NiCaCN, (100) film, about 9 Å thick, orientation given in the ordered crystal's axes, with lead in place of the outermost calcium | GGA-PBEsol | mean distance to the nearest neighbour 1.739 Å | height between the outermost atoms 10.32 Å | distance from a replaced site to the nearest atom of the rest of the film 2.694 Å
VTiNb2S6O2 (C2/m) | AM05 | calculated band gap 0.0 eV
Ag-Al compound Ag8Al (I4/mmm) | r2SCAN+SOC (remark: doubtful: it includes the strain energy of another functional's geometry) | energy of formation 0.0 eV per atom
Ru-Co-Cu compound Ru3Co6Cu5 (P3m1), silver replacing ruthenium (AgRu) (site 2 of 3), 11.1% Ag-doped | GGA-PBEsol | density of states within about 0.4 eV of the Fermi level 0.940 states/eV per atom | spin polarisation near the Fermi level -23.17 % | largest spin moment on one atom 1.636 μB